We ran HSE06 on PdNi5Te4Se4 (space group Imm2, orthorhombic) (remark: doubtful: it includes the strain energy of another functional's geometry) and found that its energy relative to the composition-weighted average of PdNi5Se8 and PdNi5Te8 in their F-43m forms is 17.72 meV/atom.